DFT results

* Mn3 Sn2, (101̄1) thin film, ≈9 Å thick, Sn → Pb substitution at the outermost Sn sites: r²SCAN (remark: doubtful: the result may owe much to the strain of another method's geometry) workfunction 4.34 eV
* TiHf2NbC4 (R3m), (11-20) surface, 8.0 Å film: GGA-PBEsol theoretical E_g 0.00 eV
* tetragonal Ni2 V1 Zn1 (1 1 0) surface (P4/mmm), 9.0 Å slab: r2SCAN+rVV10 surface energy 2.70 J m-2
* monoclinic Co1 La1 N3 (C2/m), neutral Vac_Co center, 30-atom simulation cell: r2SCAN+rVV10 total spin magnetic moment of the cell 1 Bohr magnetons, largest on-site spin moment 1.253 Bohr magnetons